First-principles data

With HSE06, we obtain for Mn2Co3GaS8 [R-3m] (remark: not the ground state) a largest spin moment on one atom of 4.363 μB.